PBEsol on r²SCAN geometries gives Re diffusion via vacancies in Al1 Rh1 (Pm3̄m) (on Rh's site, paired with a vacancy of Rh, rich limits set by the pure elements or spontaneous vacancies, ignoring other compounds) (remark: the same calculation in r2SCAN missed its lab check; diffusion in real samples may be far faster) an E_a for diffusion, equilibrium c_v, Rh-rich of 6.44 eV and an E_a for diffusion, equilibrium c_v, Al-rich of 4.50 eV.